Calculated properties

Crystal & Case & Method & Remark & Result \\
\hline
α-cristobalite SiO2(101) with 4.9 Si-H per nm² & HfCl4 adsorbed, 1.63 nm² cell & transition-state theory on optB88-vdW//r²SCAN+rVV10 & not checked against measurements & log10 k$_{des}$ (k$_{des}$ in s⁻¹) for desorption of the intact molecule at 150 °C 11.4; log10 k$_{des}$ (k$_{des}$ in s⁻¹) for desorption of the intact molecule at 250 °C 12.3; log10 k$_{des}$ (k$_{des}$ in s⁻¹) for desorption of the intact molecule at 350 °C 12.9 \\
clean TiN(100) & bis(ethylcyclopentadienyl)ruthenium adsorbed on a full inhibitor layer of ethanol (bound by EtOH → C2H5O* + ½ H2; 6.7 per nm²), 1.78 nm² supercell & transition-state theory on r²SCAN+rVV10 & not checked against measurements; with estimated vibrations & log10 k$_{des}$ (k$_{des}$ in s⁻¹) for desorption of the intact molecule at 150 °C 12.1 \\
bare Mo(110) & tetrakis(dimethylamido)hafnium adsorbed on a full inhibitor layer of butanal (bound by butanal → C4H7O* + ½ H2; 5.9 per nm²), less one molecule per cell,, 1.54 nm² cell & transition-state theory on rev-vdW-DF2//r²SCAN+rVV10 & not checked against measurements; with estimated vibrations & log10 k$_{des}$ (k$_{des}$ in s⁻¹) for desorption of the intact molecule at 150 °C 12.9 \\
clean (0001) facet of Ru & (diisopropylamino)silane adsorbed on a full inhibitor layer of butanethiol (bound by BuSH → C4H9S* + ½ H2; 5.7 per nm²), 1.57 nm² supercell & transition-state theory on optB88-vdW//r²SCAN+rVV10 & not checked against measurements; with estimated vibrations & log10 k$_{des}$ (k$_{des}$ in s⁻¹) for desorption of the intact molecule at 150 °C 12.8 \\
amorphous Al$_2$O$_3$ with 7.2×10¹⁴ OH/cm² & full inhibitor layer of pyridine (bound by pyridine → pyridine*), grafting density 0.9 molecules/nm², 1.11 nm² simulation cell & transition-state theory on ωB97M-V//r²SCAN+rVV10 & r2SCAN+rVV10 missed its lab check on layers' densities and losses; one more molecule would fit; one patch of a glass that a learned potential made; the slab has a lower form & log10 k$_{des}$ (k$_{des}$ in s⁻¹) for desorption of the intact molecule at 150 °C 1.1; log10 k$_{des}$ (k$_{des}$ in s⁻¹) for desorption of the intact molecule at 250 °C 4.2; log10 k$_{des}$ (k$_{des}$ in s⁻¹) for desorption of the intact molecule at 350 °C 6.3; log10 k$_{des}$ (k$_{des}$ in s⁻¹) for desorption of the intact molecule at 450 °C 7.7 \\
clean (111) facet of Cu & HfCl4 adsorbed on a full inhibitor layer of butylamine (bound by BuNH2 → C4H10N* + ½ H2; 6.1 per nm²), less one molecule per cell,, 1.48 nm² supercell & transition-state theory on optB88-vdW//r²SCAN+rVV10 & not checked against measurements; the adsorbed precursor has a lower state, perhaps behind a barrier; with estimated vibrations & log10 k$_{des}$ (k$_{des}$ in s⁻¹) for desorption of the intact molecule at 150 °C 9.9; log10 k$_{des}$ (k$_{des}$ in s⁻¹) for desorption of the intact molecule at 250 °C 11.2; log10 k$_{des}$ (k$_{des}$ in s⁻¹) for desorption of the intact molecule at 350 °C 12.0 \\
monoclinic ZrO$_2$($\bar{1}$11), hydroxylated (4.5 bridging OH per nm²) & tetrakis(dimethylamido)hafnium adsorbed on a full inhibitor layer of acetylacetone (enol) (bound by Hacac + OH* → C5H7O2* + H2O; 3.0 per nm²), 1.33 nm² supercell & transition-state theory on HSE06-D3(BJ)//r²SCAN+rVV10 & not checked against measurements; with estimated vibrations & log10 k$_{des}$ (k$_{des}$ in s⁻¹) for desorption of the intact molecule at 150 °C 12.6 \\
Si(100) (2×1) reconstructed surface with every dimer atom capped by one H & dicarbonyl(cyclopentadienyl)(ethyl)ruthenium adsorbed, 1.18 nm² supercell & transition-state theory on optB88-vdW//r²SCAN+rVV10 & not checked against measurements & log10 k$_{des}$ (k$_{des}$ in s⁻¹) for desorption of the intact molecule at 150 °C 10.6; log10 k$_{des}$ (k$_{des}$ in s⁻¹) for desorption of the intact molecule at 250 °C 12.0; log10 k$_{des}$ (k$_{des}$ in s⁻¹) for desorption of the intact molecule at 350 °C 12.8 \\
amorphous HfO$_2$ with 6.7×10¹⁴ OH/cm² & tricarbonyl(trimethylenemethane)ruthenium adsorbed on a full inhibitor layer of acetylacetone (enol) (bound by Hacac + OH* → C5H7O2* + H2O; 3.3 per nm²), less one molecule per cell,, 1.19 nm² supercell & transition-state theory on HSE06-D3(BJ)//r²SCAN+rVV10 & not checked against measurements; one patch of a glass that a learned potential made; with estimated vibrations & log10 k$_{des}$ (k$_{des}$ in s⁻¹) for desorption of the intact molecule at 150 °C 12.2 \\
OH- and NH-terminated β-Si$_3$N$_4$(0001) (6.0 OH/nm², 6.0 NH/nm²) & bis(ethylcyclopentadienyl)ruthenium adsorbed on a full inhibitor layer of (dimethylamino)trimethylsilane (bound by SiMe3(NMe2) + H* → SiC3H9* + C2H7N; 2.0 per nm²), 1.50 nm² supercell & transition-state theory on HSE06-D3(BJ)//r²SCAN+rVV10 & not checked against measurements; the slab has a lower form; with estimated vibrations & log10 k$_{des}$ (k$_{des}$ in s⁻¹) for desorption of the intact molecule at 150 °C 11.3; log10 k$_{des}$ (k$_{des}$ in s⁻¹) for desorption of the intact molecule at 250 °C 12.6 \\
clean (110) facet of W & bis(ethylcyclopentadienyl)ruthenium adsorbed on a full inhibitor layer of butylphosphonic acid (bound by BuPO3H2 → PC4H10O3* + ½ H2; 5.4 per nm²), less one molecule per cell,, 1.48 nm² supercell & transition-state theory on r²SCAN+rVV10 & not checked against measurements; the reference layer relaxed to a lower form; with estimated vibrations & log10 k$_{des}$ (k$_{des}$ in s⁻¹) for desorption of the intact molecule at 150 °C 12.7 \\
wurtzite-type CoO(0001) surface with a bridging OH coverage of 5.7 nm⁻² (model of the native oxide of Co) & full inhibitor layer of pyridine (bound by pyridine → pyridine*), grafting density 2.8 molecules/nm², 1.40 nm² simulation cell & transition-state theory on optB88-vdW//r²SCAN+rVV10 & r2SCAN+rVV10 missed its lab check on layers' densities and losses; this layer may not form; this method nearly closes the oxide's gap & log10 k$_{des}$ (k$_{des}$ in s⁻¹) for desorption of the intact molecule at 150 °C -1.8; log10 k$_{des}$ (k$_{des}$ in s⁻¹) for desorption of the intact molecule at 250 °C 1.8; log10 k$_{des}$ (k$_{des}$ in s⁻¹) for desorption of the intact molecule at 350 °C 4.2; log10 k$_{des}$ (k$_{des}$ in s⁻¹) for desorption of the intact molecule at 450 °C 5.9 \\